Within at 0 K, r2SCAN+rVV10, K3SbS4 (potassium tetrathioantimonate) (Cmc21, no. 36) is found to have a largest linear electro-optic coefficient at constant strain of 4.17 pm/V, a largest product of refractive index cubed and clamped Pockels coefficient of 30.1 pm/V and a n³r^S/ε in the optimum orientation (ε ∥ applied field) of 4.23 pm/V.